YbPtSn (P-62m) was studied in PBEsol + spin-orbit coupling, where its highest phonon energy ħω_max equals 22 meV.

TbPtIn (P-62m) was studied in DFT (r2SCAN), where its highest phonon energy ħω_max equals 22 meV.

Within DFT (r2SCAN), Sr5Zn3 (P4/mmm) is found to have a highest phonon energy ħω_max of 15 meV.

LaNi2B2C (I4/mmm) was studied in DFT (r2SCAN), where its highest phonon energy ħω_max equals 160 meV.

Within DFT (r2SCAN), Sc2InS (R3m) is found to have a highest phonon energy ħω_max of 46 meV.

Valence-band holes in MgO2 (magnesium peroxide) (Pa-3) was studied in PBEsol on HSE06 bands (remark: The power factor isn't converged with the carriers' mesh of wavevectors; At their thermal speed the carriers would travel less than 0.5 nm between collisions, so transport in bands, which the calculation assumes, doesn't hold), where its highest phonon energy ħω_max equals 109 meV.

Pd5InSe (P4/mmm) was studied in DFT (r2SCAN), where its highest phonon energy ħω_max equals 28 meV.

SnNb3S6 (P6322) was studied in PBEsol + spin-orbit coupling, where its highest phonon energy ħω_max equals 50 meV.

Within PBEsol + spin-orbit coupling, Sc3RuPt2Ga3 (P-62m) is found to have a highest phonon energy ħω_max of 35 meV.

ordered YSb0.2P0.8 (R-3m) was studied in PBEsol + spin-orbit coupling, where its highest phonon energy ħω_max equals 39 meV.

Mobile electrons in low quartz (silica) was studied in PBEsol on HSE06 bands, where its highest phonon energy ħω_max equals 155 meV.

Within PBEsol + spin-orbit coupling, TaN (tantalum nitride) (P-62m) is found to have a highest phonon energy ħω_max of 88 meV.

Within DFT (r2SCAN), ScRhSi2 (Pnma) is found to have a highest phonon energy ħω_max of 54 meV.

Valence-band holes in 1T-zirconium diselenide (P-3m1) was studied in PBEsol on HSE06 bands + spin-orbit coupling, where its highest phonon energy ħω_max equals 31 meV.

Zr3Cu4Si2 (P-62m) was studied in DFT (r2SCAN), where its highest phonon energy ħω_max equals 48 meV.

YZn12 (I4/mmm) was studied in DFT (r2SCAN), where its highest phonon energy ħω_max equals 35 meV.